Computed values

crystal  space group  case  theory  remark  result
CuAu-type In$_{0.5}$Ga$_{0.5}$As  -  V$_{In}$–Si$_{Ga}$ center, In and Ga in alternate (001) planes (the real alloy is mostly random), charge 0, C1 symmetry, local vibrational mode: the 3rd highest of 3  RPBE at r²SCAN's lattice  -  harmonic vibrational frequency (64-site supercell, single k-point) 329 1/cm
missing O atom with H added, near the boundary of amorphous HfO$_{2}$ on amorphous SiO$_{2}$ (model 2)  -  1.0 Å into the a-HfO$_{2}$ from interface 1  HSE06 hybrid DFT  one site in one model; a lower structure may be missing; the passivant doesn't stay bonded at the defect; its depth differs with its charge; not checked against measurements  H binding energy at fixed charge state q = +2 (free-atom reference, positive = bound) 1.69 eV
hydroxylated (0001) surface of α-Al$_{2}$O$_{3}$ at a bridging OH coverage of 15.3 nm⁻²  -  band of the bend of OH bonded to two Al (the 3rd highest in wavenumber of 4 such; 2 modes per cell) at the reacting site before the step Ru(chd)(CO)3 → Ru(chd)(CO)2* + CO (chd = 1,3-cyclohexadiene), 1.4 nm² per periodic cell  DFT (PBEsol)  not checked against measurements; less sure, as it couples to atoms that were held  IR band intensity per simulation cell (electric field along the surface normal) 4.7 km/mol
palladium (111) surface, bare before adsorption, with 22.9 × 10¹⁴ O atoms/cm² adsorbed  -  removal of one surface atom as Pd(g), 0.79 nm² slab cell  rev-vdW-DF2//r²SCAN+rVV10  not checked against measurements; a rebuilt layer, which a real surface needn't reach; an upper bound; its electronic state is in doubt; r2SCAN+rVV10's magnetism here may be an artefact  minimum removal energy over the sites sampled, any ligands coming from the surface 4.55 eV
W$_{2}$N  I4$_{1}$/amd  free-standing [100] NW (diameter 0.46 nm), wire stoichiometry W$_{4}$N$_{2}$, 6 atoms in the 1D unit cell  PBEsol on rescaled r²SCAN geometries  this method missed its lab check on elements' work functions; run without spin, though it may be magnetic  work function 3.64 eV
intergranular silicon diffusion along the Σ3(111)[1$\bar{1}$0] symmetrical tilt boundary in fcc copper  -  -  r2SCAN meta-GGA  this method missed its lab check  segregation energy, E$_{seg}$, with respect to the most stable bulk site in Cu (negative for attraction) -0.02 eV
niobium (110) surface, bare before adsorption, with 1.1 × 10¹⁴ I atoms/cm² adsorbed  -  removal of one surface atom as Nb(g), 0.92 nm² slab cell  RPBE//r²SCAN+rVV10  not checked against measurements; an upper bound  minimum removal energy over the sites sampled, any ligands coming from the surface 7.53 eV
amorphous In-Ga-Zn oxide (In:Ga:Zn = 2:1:3)  -  In atom (bonded to 6 O; 3.99 Å from the defect) at an O vacancy (charge 0; the missing O was bonded to 1 Ga and 3 Zn; nearest metals Ga at 1.6 Å, Zn at 1.7 Å, Zn at 1.9 Å, Zn at 2.4 Å and Zn at 3.4 Å)  LAK on r²SCAN geometries  such values missed their lab check, which had only other elements; a learned potential made the glass  ¹¹⁵In quadrupolar coupling constant C_Q 207 MHz
ZrO$_{2}$ in the polar orthorhombic Pca2_1 structure with La replacing 6.25% and Sc replacing 6.25% of the cations, charge-balanced by vacancies on 3.12% of the O sites  -  cell and ions relaxed to zero stress, single Zr$_{28}$La$_{2}$Sc$_{2}$O$_{62}$ SQS cell, single-domain state, 1 along the long axis, 3 along P measured from the fluorite phase  DFT-LDA  not checked against measurements; a more distorted form of the stress-free polar phase is lower  piezoelectric strain constant d$_{33}$ -3.6 pm/V; piezoelectric strain constant d$_{31}$ 2.2 pm/V; piezoelectric strain constant d$_{32}$ -3.6 pm/V; piezoelectric strain constant d$_{15}$ 0.6 pm/V; piezoelectric strain constant d$_{24}$ 10.9 pm/V; effective piezoelectric coefficient d33,f of a clamped film along c -4.19 pm/V
RuSi  Pm$\bar{3}$m  point defect Ir$_{Si}$, element-rich limits at μ$_{i}$ = μ$_{i}$(pure element) or where a vacancy formation energy reaches zero, other compounds neglected  optB86b-vdW on r²SCAN geometries  not checked against measurements  defect formation energy of dissolved Ir, Ru-rich chemical potentials, bulk Ir reference 2.24 eV; defect formation energy of dissolved Ir, Si-rich chemical potentials, bulk Ir reference 2.84 eV
GaAl3P4  P-43m  F on P's site, an ordered alloy  DD-RSH-CAM  -  transition level (2+/0) above E$_{v}$ 1.14 eV; transition level (2+/0) below E$_{c}$ 1.32 eV
ordered Hf$_{0.5}$Zr$_{0.5}$O$_{2}$  Pc  Ta$_{Hf}$–Ga$_{Hf}$ center, polar orthorhombic phase, Hf and Zr in alternate (001) planes, charge -1, spin 1/2, about C1 symmetry, nucleus: O with 1 Ga at 2.06 Å, 2 Zr at 2.16 to 2.29 Å and 1 Ta at 2.25 Å, 2.25 Å from the atom with the most spin  PBEsol on HSE06 geometries  -  ¹⁷O hyperfine coupling (A$_{xx}$ + A$_{yy}$ + A$_{zz}$)/3 0.91 MHz; axial component of the ¹⁷O hyperfine tensor, (A∥ − A$_{iso}$)/2 -3.46 MHz; electric quadrupole interaction constant eQV_zz/h of O-17 -2.10 MHz; net unpaired spin inside the atomic Voronoi polyhedron 0.036 electrons
bixbyite In$_{2}$O$_{3}$  -  H$_{i}$–C$_{O}$ center, charge 0, spin 1/2, about C1 symmetry, nucleus: In with 5 O at 2.12 to 2.22 Å, 1 H at 2.21 Å and 1 C at 2.48 Å, 2.48 Å from the atom with the most spin  DD-PBE0 on HSE06 geometries  this charge is never the stable one  quadrupolar coupling constant C$_{Q}$ of ¹¹⁵In 199 MHz; net unpaired spin inside the atomic Voronoi polyhedron 0.028 electrons
interstitial Ir in amorphous Si$_{4}$O$_{5}$N$_{2}$  -  defect charge +1, energetically preferred site of each cell, arithmetic mean over cells  r2SCAN meta-GGA  a learned potential made the glass  Bader charge of Ir 0.16 e; total spin moment M$_{tot}$ 2 μ_B
SiOCN (amorphous, 11 at% H, model formula Si$_{40}$O$_{40}$N$_{18}$C$_{10}$H$_{14}$)  -  reaction Si-C + CH3OH → Si-OCH3 + H-C of one molecule with one Si-C bond, bond of 1.98 Å with low transition-state and product energies, the attacked Si with 2 O, 1 N, 1 C, the leaving C with 2 H, 2 Si at 97°, 109° and 140° to the bond  r²SCAN+rVV10  the glass is a bond-switching model  ZPE correction to the energy of the unreacted molecule next to the bond (relative to the free gas and bare glass) 0.14 eV; change in zero-point energy from the isolated gas molecule and empty glass to the transition state 0.05 eV; ZPVE contribution to the reaction energy ΔE$_{r}$ (w.r.t. the gas-phase reactant and guest-free glass) 0.08 eV
As dangling bond backed by one each of As, Ga and In, with a NH$_{2}$ group added, near the interface of Al$_{2}$O$_{3}$ on As-terminated In$_{0.5}$Ga$_{0.5}$As(001)  -  interface 2: In$_{0.5}$Ga$_{0.5}$As(001)/Al$_{2}$O$_{3}$, lower In$_{0.5}$Ga$_{0.5}$As face, As termination, 1.3 Å into In$_{0.5}$Ga$_{0.5}$As  HISS  one site in one model; the defect moves or rebonds away from this site; the site was built around H, so may be tight; a lower structure may be missing; the passivant also bonds to other atoms; its depth differs with its charge; not checked against measurements  E$_{b}$ (positive = bound) vs. free NH$_{2}$ radical, E$_{F}$ = E$_{VBM}$ of In$_{0.5}$Ga$_{0.5}$As 2.85 eV
SiO$_{2}$-on-silicon system with (110) substrate orientation  -  added O atom (bonded to 1 H at 0.96 Å and 1 Si at 1.63 Å with an angle of 113°; 1.9 Å into the amorphous SiO2 from the interface) at a Si dangling bond (backed by two O and one Si) with added OH (charge 0; 1.6 Å into the amorphous SiO2 from the interface) in a stack  PBEsol ΔSCF on HSE06 geometries  atoms' shifts narrowly missed their lab check; one small model of the interface  E$_{B}$ − ⟨E$_{B}$⟩ for O 1s (average taken inside the amorphous SiO$_{2}$ without the defect) -0.61 eV; oxygen 1s chemical shift excluding final-state screening, referred to the average photoemission line inside the amorphous SiO$_{2}$ film without the defect -0.20 eV; ΔBE(O 1s), final-state component, w.r.t. avg. BE inside defect-free a-SiO$_{2}$ -0.41 eV
alpha-quartz GeO$_{2}$  P3$_{1}$21  point defect V$_{O}$, total spin moment of 1 μB in the +1 charge state and 0 μB in the 0 charge state, with a metastable structure in the +1 charge state  HISS + one-dimensional multiphonon theory with HSE06 coupling  one charge is never the lowest (negative U); such values missed their lab check badly, and real capture can be far faster  direct nonradiative multiphonon hole capture cross section at T = 300 K, initial charge state 0 1.2e-15 cm²
bare θ-TaN(0001), ending in Ta  -  surface Ta atom (bonded to 3 N, and to Cl and Hf of the adsorbate; 0.1 Å above the adsorbate-free surface's top heavy atom) beside reacted HfCl4 (split into Cl2Hf (on Ta) and 2 × Cl (on Ta)), surface coverage 1.12 nm⁻²  r²SCAN ΔSCF on r²SCAN+rVV10 geometries  its lab check passed, but had no case like this; the surface is metastable, as it has a lower form; its calibration, in a metal, may not carry over; other products may be lower  E$_{B}$(Ta 4f7/2) (E$_{F}$ = 0, calibrated to one experimental line) 22.91 eV
interstitial H in a stack of monoclinic HfO2(001) between TiN(111) electrodes  -  2.8 Å inside the electrode from interface 1, 6.3×10¹³ per cm²  r2SCAN meta-GGA  one site in one model  shortest interatomic distance from the H atom to a bonded neighbor, Ti 1.730 angstrom; q$_{B}$(H), the net Bader charge -0.40 e
Pca21-phase ZrO$_{2}$ with magnesium on 3.12% of its cation sites, 1.56% of its O sites vacant to compensate and a further 3.12% vacant without compensation  -  cell and ions relaxed to zero stress, single Zr$_{31}$MgO$_{61}$ SQS cell, single-domain state, 1 along the long axis, 3 along P measured from the fluorite phase  r²SCAN+rVV10  not checked against measurements  piezoelectric coefficient e$_{31}$ -0.77 C/m2; piezoelectric coefficient e$_{32}$ -1.41 C/m2; piezoelectric coefficient e$_{15}$ 0.00 C/m2; piezoelectric coefficient e$_{24}$ 0.97 C/m2
the reaction Al(iPr-amd)I2* → AlI2* + iPr-amd* on Al/Cu-terminated η2-CuAl(001) (axes b < c < a)  -  iPr-amd: N,N'-diisopropylacetamidinate  harmonic transition-state theory on r²SCAN+rVV10//rev-vdW-DF2  the same calculation in rev-vdW-DF2 missed its lab check on barriers  log10(k$_{1}$/s⁻¹), forward step, T = 200 °C 7.8; log10(k$_{1}$/s⁻¹), forward step, T = 300 °C 8.6; log10(k$_{1}$/s⁻¹), forward step, T = 400 °C 9.2; log10 of the reverse rate constant in s⁻¹ at 300 °C, per site at unit coverages 6.9; common logarithm of the reaction probability per molecule striking the surface from the gas at 300 °C 0.0
gaseous MoOS2  -  name: oxodisulfidomolybdenum  binary-encounter-Bethe (BEB) theory on G0W0 levels//ωB97X-D3(BJ)  not checked against measurements  peak value of the total electron ionisation cross-section Q$_{ion}$ 14.4 Å²; electron impact energy at maximum σ$_{ion}$ 66 eV
bare, unpassivated ($\bar{1}$11) surface of the monoclinic polymorph of HfO$_{2}$  -  C atom (in C3H7O; bonded to 3 H and C; one of 2 alike) of the adsorbed product of the step Ti(OiPr)4 → Ti(OiPr)3* + OiPr*, surface coverage 0.76 nm⁻²  r²SCAN+rVV10  the product may have lower forms  C–H bond length 1.09 angstrom; d(C–C) 1.52 angstrom; vertical position with respect to the top non-H surface atom prior to adsorption 2.6 angstrom